Within ωB97X-D3(BJ), gaseous OCH2CF3⁻ (singlet, anion of: 2,2,2-trifluoroethoxyl radical) is found to have an O partial atomic charge (Hirshfeld) of -0.58 e, a net Hirshfeld charge on the CH2 fragment of -0.17 e, a net Hirshfeld charge on the carbon atom carrying no hydrogen atoms of 0.15 e, a minimum Hirshfeld charge on a single F atom of -0.14 e and a maximum F partial atomic charge (Hirshfeld) of -0.12 e.